rev-vdW-DF2 gives the reaction Cu(P(CH3)3)(Cp)* → Cu(cyclo[CCHCHCHCH])(P(CH3)3)* + H* on Al-terminated θ-CuAl2(001) precovered with 21.9 Cu per nm² (slab area 1.83 × 10⁻¹⁴ cm² per cell) (remark: the layer has a lower arrangement that the search missed; the surface itself rearranges; the layer is metastable) a C-H distance in the transition state (breaking bond) of 1.73 Å, a magnitude of the transition state's imaginary frequency (rigid slab) of 1068 cm-1, a net Bader charge on the adsorbate in the transition state of -0.30 e and a zero-point correction to the forward barrier of -0.18 eV.
rev-vdW-DF2 predicts that the reaction Rh(EtCp)(cod)* → Rh(cyclo[C(CHCH3)CHCHCHCH])(cod)* + H* on Rh(211) precovered with 7.9 O per nm² (1.78 nm² cell, cod: 1,5-cyclooctadiene) (remark: the barrier may be too high, as the path starts above the reactants' lowest state; the surface itself rearranges; the layer rearranges into a higher form than its reference, and a lower one may exist) has a C-H distance in the transition state (breaking bond) of 1.53 Å, a magnitude of the transition state's imaginary frequency (rigid slab) of 757 cm-1, a net Bader charge on the adsorbate in the transition state of 0.51 e and a zero-point correction to the forward barrier of -0.12 eV.
rev-vdW-DF2 predicts that CH₃CH₂OH* decomposition to CH₃CHOH* + H* over Ir(111) in the presence of coadsorbed ethylcyclopentadienyl (EtCp) at 1.9 nm⁻² (slab area 1.61 × 10⁻¹⁴ cm² per cell) has a C-H distance in the transition state (breaking bond) of 1.54 Å, a magnitude of the transition state's imaginary frequency (rigid slab) of 791 cm-1, a net Bader charge on the adsorbate in the transition state of 0.04 e and a zero-point correction to the forward barrier of -0.14 eV.
rev-vdW-DF2 gives the reaction cyclo[C(CH2)CHCHCHCH]* → cyclo[C(CH)CHCHCHCH]* + H* on Hf/N-terminated HfN(100) a C-H distance in the transition state (breaking bond) of 1.93 Å, a magnitude of the transition state's imaginary frequency (rigid slab) of 758 cm-1, a net Bader charge on the adsorbate in the transition state of -1.63 e and a zero-point correction to the forward barrier of -0.13 eV.
rev-vdW-DF2 gives the reaction Ru(dmpd)2* → Ru(CH3C(CH2)CHC(CH2)CH2)(dmpd)* + H* on Ru(10-15) precovered with 5.9 NH per nm² (1.69 nm² cell, dmpd: 2,4-dimethylpentadienyl) (remark: the layer rearranges into a higher form than its reference, and a lower one may exist; the search may have missed a lower arrangement of the layer) a C-H distance in the transition state (breaking bond) of 1.44 Å, a magnitude of the transition state's imaginary frequency (rigid slab) of 858 cm-1, a net Bader charge on the adsorbate in the transition state of -0.73 e and a zero-point correction to the forward barrier of -0.09 eV.
rev-vdW-DF2 gives the reaction Pt(CH3)3(Cp)* → Pt(cyclo[CCHCHCHCH])(CH3)3* + H* on Si-terminated PtSi(011) (axes b < a < c) precovered with 17.7 Pt per nm² (slab area 1.58 × 10⁻¹⁴ cm² per cell) (remark: the surface itself rearranges) a C-H distance in the transition state (breaking bond) of 1.53 Å, a magnitude of the transition state's imaginary frequency (rigid slab) of 801 cm-1, a net Bader charge on the adsorbate in the transition state of 0.21 e and a zero-point correction to the forward barrier of -0.17 eV.
rev-vdW-DF2 gives CHNH₂* dissociation to CNH₂* + H* on the RuAl(110) surface exposing both Al and Ru a C-H distance in the transition state (breaking bond) of 1.20 Å, a magnitude of the transition state's imaginary frequency (rigid slab) of 133 cm-1, a net Bader charge on the adsorbate in the transition state of -0.47 e and a zero-point correction to the forward barrier of -0.08 eV.
rev-vdW-DF2 predicts that cyclo[CH₂CH₂CH₂CH₂CHCH]* → cyclo[CH₂CH₂CH₂CHCHCH]* + H* on the Si/Ti-terminated C54-TiSi₂(131) surface (axes a < b < c) has a C-H distance in the transition state (breaking bond) of 1.69 Å, a magnitude of the transition state's imaginary frequency (rigid slab) of 702 cm-1, a net Bader charge on the adsorbate in the transition state of -1.03 e and a zero-point correction to the forward barrier of -0.15 eV.
rev-vdW-DF2 gives the reaction MoH2(EtCp)2* + O* → MoH2(cyclo[C(CHCH3)CHCHCHCH])(EtCp)* + OH* on Mo(110) precovered with 9.1 O per nm² (1.75 nm² cell) a C-H distance in the transition state (breaking bond) of 1.53 Å, a H-O distance in the transition state (forming bond) of 1.19 Å, a magnitude of the transition state's imaginary frequency (rigid slab) of 1250 cm-1, a net Bader charge on the adsorbate in the transition state of -1.66 e and a zero-point correction to the forward barrier of -0.06 eV.